DFT results

r²SCAN with HSE06 band edges gives magnesium in an interstitial position in cubic boron nitride (best-case growth conditions for incorporation, μ_Mg = 0 eV with the elemental standard state as zero) (remark: a lower state may be missing; not checked against measurements) a formation energy with Fermi level at valence band top (charge +2) of 7.39 eV, a formation energy with Fermi level at valence band top (charge +1) of 11.02 eV, a formation energy with Fermi level at valence band top (charge 0) of 15.44 eV and a formation energy with Fermi level in mid gap of 13.18 eV.
HSE predicts that Ag on Zr's site in ZrO2 (space group Pca21) (with the pure elements as reservoirs) (remark: a hybrid suits this metal reservoir poorly; not checked against measurements) has a formation energy with Fermi level at valence band top (charge -3) of 19.13 eV.
HSE predicts that titanium in an interstitial position in zinc-blende silicon carbide (Δμ$_i$ = 0 for all elements, relative to the elemental phases) (remark: a lower state may be missing; a hybrid suits this metal reservoir poorly; not checked against measurements) has a formation energy with Fermi level at valence band top (charge 0) of 7.09 eV.
r²SCAN with HSE06 band edges predicts that magnesium in an interstitial position in zinc-blende Ge$_{0.5}$Si$_{0.5}$ (space group F$\bar{4}$3m) (best-case growth conditions for incorporation, μ_Mg = -0.53 eV with the elemental standard state as zero) (remark: a lower state may be missing; not checked against measurements) has a formation energy with Fermi level at valence band top (charge +2) of 1.54 eV and a formation energy with Fermi level in mid gap of 2.64 eV.